Simulation summary

## tetragonal HfO4Si (#141), vacancy on the Hf sublattice, charge -1, spin 1/2, about C1 symmetry, nucleus: Si with 4 O at 1.58 to 1.66 Å, 3.24 Å from the atom with the most spin
DFT-HSE06 results
remark: this charge is never the stable one
atomic spin population (Voronoi partitioning): -0.001 electrons

## cubic Al3Sc (#221), free-standing 0.72 nm thick (110) film, 5 atomic layers, symmetric Al termination
RPBE on rescaled r2SCAN geometries results
remark: not checked against measurements
energy ΔE above the bulk crystal at T = 0 K with Al metal as the reservoir for atoms in excess of stoichiometry: 0.357 eV atom⁻¹
nominal-area surface energy γ (0 K, excess atoms at the chemical potential of bulk Al metal): 1.18 J/m2

## bare Ru(0001), reaction [C2H5O]* + Hf(OtBu)4 → OtBu* + [C2H5O]Hf(OtBu)3 (Hf(OtBu)4 = tetrakis(tert-butoxo)hafnium) at a full inhibitor layer of ethanol (bound by EtOH → C2H5O* + ½ H2; 5.7 per nm²), less one molecule per cell,, 1.57 nm² cell, gas at 10 Pa
transition-state theory on r2SCAN+rVV10 results
remark: not checked against measurements; an unconfirmed saddle; with estimated vibrations
log10 of the frequency factor for reaction of the adsorbed molecule in s⁻¹ at 250 °C: 11.8
log10 of the rate constant from the adsorbed state in s⁻¹ at 250 °C: -3.2

## cubic AsGa (#216), antiphase boundary on (110), after in-plane rigid-body translation from the ideal structure, 3% tensile strain normal to the plane, including work against the constant stress
DFT-r2SCAN results
expansion normal to the fault plane: 0.046 angstrom